Computed values

Q: What does PET-MAD-S 1.6 (machine-learned potential) give for ordered LaIrGe₀.₅Si₀.₅ (P4mm)?
A: The polycrystalline shear modulus in the Voigt-Reuss-Hill approximation is 43.33 GPa, the isotropic Young's modulus in the Voigt–Reuss–Hill (VRH) scheme is 102.8 GPa, the elastic tensor component C11 is 181.2 GPa, the elastic tensor component C12 is 57.17 GPa, the elastic tensor component C13 is 27.87 GPa and the elastic tensor component C33 is 41.28 GPa.

Q: What does HSE12s give for Re₂FeSn₃ (Cmmm)?
A: The N(E) within ~0.2 eV of E_F is 0.332 states/eV per atom, the spin polarisation near the Fermi level is -9.17 % and the largest local magnetic moment (spin contribution) is 3.378 μ_B.